First-principles data

Calculations on NbGaAlGe (I-4m2) with r²SCAN yield an E_f of -0.20 eV per atom.
With the study of doping limits (r2SCAN, against HSE06's band edges), we obtain for ZrBa₂Se₂S₂ (No. 139) a p-type Fermi-level pinning energy above the valence-band maximum of 0.23 eV and an E_C − E_F at the n-type doping limit of -1.34 eV.
Calculations on Sn₄Cu₅ (No. 25) (slab: large) with r²SCAN (remark: +0.49 eV on another face) yield a r2SCAN adsorption energy of H relative to that of CO of 0.89 eV.
With r2SCAN+U, we obtain for Cs₁₆Li₁₆Co₇O₃₂S (No. 1) a density ρ of 4.43 g/cm^3 and an energy relative to competing phases of 37 meV atom⁻¹.
With r²SCAN, we obtain for Ni₂GeSb (No. 59) a bulk elastic modulus of 139 GPa.
Calculations on the (10-2) surface of Ca5YWO5NF6 (P1) with r2SCAN+rVV10 yield a surface energy γ of 0.92 J m⁻².
Calculations on PrC₁₂Br₂ (No. 74) with r2SCAN+rVV10 yield an E_f of -0.37 eV per atom.
With r2SCANh, we obtain for Zn₁₆SbP₇N₂₄ (No. 6) a calculated fundamental gap including spin–orbit effects of 3.41 eV, a density ρ of 5.57 g/cm^3 and an energy relative to competing phases of 24 meV atom⁻¹.
With r²SCAN, we obtain for Sn₄PtIr₃ (No. 53) a density ρ of 13.18 g/cm^3, an energy relative to competing phases of -4 meV atom⁻¹, a cohesive energy (E_coh) of 5.37 eV per atom and a Fermi-level density of states of 0.36 per eV per atom.
With DD-r2SCANH with spin-orbit coupling, we obtain for GaCuK₂As₂ (No. 72) a difference between the lowest direct and fundamental band gaps (E_dir − E_g) in DD-r2SCANH of 0.17 eV.
Calculations on Cu₃Rb₂O₄ (No. 12) with r2SCAN+U yield a net magnetization of 0.00 Bohr magnetons per atom.
With RPA, on RPBE's structures, we obtain for the (110) surface of B2 RuAl (Pm-3m) (sites: 1) an E_ads(F) from the RPA of -0.79 eV.
With r²SCAN, we obtain for GaW (No. 129) a G-modulus of 97 GPa and an elastic modulus of 247 GPa.
With r²SCAN, we obtain for the Cd₂HgBaGeS₆ (111̄) surface (No. 9) a surface energy γ of 0.40 J m⁻².
With RPBE, we obtain for the In₂CuPd₂Ti (112̄0) surface (No. 164) an E_ad of H using RPBE of -0.28 eV.
Calculations on W₄VO₁₂ (No. 71) with r²SCAN yield a density ρ of 7.79 g/cm^3, an energy relative to competing phases of 94 meV atom⁻¹, a cohesive energy (E_coh) of 6.40 eV per atom and a Fermi-level density of states of 0.22 per eV per atom.
Calculations on gallium(II) sulfide (No. 166) with r2SCAN+rVV10 yield a bulk elastic modulus of 36 GPa. As measured, GaS (P63/mmc) has a bulk modulus of 37 GPa.
With HSE, we obtain for Sr3AlN3 (C2/m) a calculated bandgap energy of 2.35 eV.
With r2SCAN+rVV10, we obtain for the VCuTl₂Se₄ (013) surface (No. 70) a surface energy γ of 0.26 J m⁻².
Calculations on TcMo₂Si (No. 86) with GGA-PBEsol yield an E_f of -0.23 eV per atom.
Calculations on SnGa₃Te₄ (No. 12) with r2SCAN+rVV10 yield a net magnetization of 0.00 Bohr magnetons per atom.
Calculations on TaIr (P4/mmm) with r²SCAN yield a bulk elastic modulus of 296 GPa.
With r²SCAN, we obtain for PtCo₄B₃ (No. 140) a bulk elastic modulus of 238 GPa.
With r²SCAN, we obtain for YLiGe (No. 216) an E_f of -0.69 eV per atom.